First-principles data

Calculations on a film with its surfaces parallel to the (100) planes of Zn2Rh2Mg (about 14 Å thick (on the ordered crystal's own axes)) with HSE12s yield a D(E) averaged from about 0.2 eV below to about 0.2 eV above E_F of 0.288 states/eV per atom.
Calculations on a neutral Rb-site vacancy in ordered Rb0.5K1.5CuAs (Pm, #6) (32-atom cell, from the pure elements) with PET-OMat-S (machine-learned potential) yield an E_f of 0.59 eV.